Simulation summary

r2SCAN+D4 predicts that trigonal In6AsP2Sb3(10-10) surface (space group P31m, no. 157) (20.1 Å thick film) has a calculated smallest direct gap of 0.298 eV. PBE+D4 predicts that trigonal In2NAs (space group P3m1, no. 156) has a density of states within about 0.2 eV of the Fermi level of 0.193 states/eV per atom. PBE gives Ni substituting for Mn in MnSb (space group P63/mmc) (1 in 16) (remark: doubtful: it includes the strain energy of another functional's geometry) a substitution energy of -0.18 eV. PBE0@PBE gives a Br_S center (site 1 of 2) in orthorhombic LiHS (space group Pmc21, no. 26) (substituted fraction x = 1/8) a calculated widest gap near the Fermi level of 3.688 eV, a calculated gap between filled and empty levels of 3.688 eV, a net spin moment of the cell of 1 μB and a largest spin moment on one atom of 0.225 μB. TPSS predicts that a Te_I center in vacancy-ordered double perovskite Cs2PtI6 (16.7% Te substitution) has a calculated gap between filled and empty levels of 0.000 eV. PBE+D3(BJ) predicts that an ultrathin sheet of monoclinic SnGeSe4 (space group P2/m, no. 10) (1 ML) has an ionization potential of 5.72 eV. SCAN gives a Sb_S center (next to 2 Sn and 1 Zr) in rhombohedral ZrSn3S8 (space group R-3m, no. 166) (12.5% Sb substitution) a calculated gap between filled and empty levels of 0.000 eV. LDA gives an ultrathin sheet of orthorhombic PbO (space group Pmn21, no. 31) (N = 4 layers) an ionization potential of 4.93 eV.